Calculated properties

[mBEEF] WRu2Pt (Amm2), -2% biaxial strain in the (001) plane: density of states within about 0.2 eV of the Fermi energy = 0.623 states/eV per atom, strain energy = 20.05 meV/atom, average in-plane normal stress (+ tensile, − compressive) = -11.55 GPa
[PET-OMAD-S (machine-learned potential)] Ta5In2C3 (R-3m): ΔH_f = -0.5 eV atom⁻¹